Formula & Symmetry & Method & Result \\
\hline
BaSnIr₂O₆ & Cmcm & HSE06 & calculated direct gap Eg^dir 3.16 eV; theoretical density 7.83 g/cm3; energy relative to competing phases 30 meV per atom \\
Ta₂Ru₄CuGe & P4/mmm & r2SCAN & V/N 14.4 Å^3/atom \\